## magnesium metasilicate (Pbca, #61), substitutional N impurity at the O site (N_O)
the study of a defect (r2SCAN, against HSE06's band edges) results
defect's formation energy in mid-gap, under the growth that favours it: 1.70 eV

## HfGd2N3(10-12) surface (P-3m1, #164)
DFT (r2SCAN) results
work function: 1.70 eV

## double perovskite RuDySr2O6
DFT (r2SCAN) results
remark: 4f levels left out
computed least direct gap: 1.28 eV

## AlPt2(210) surface (Pnma, #62)
DFT (r2SCAN) results
surface energy: 1.67 J/m2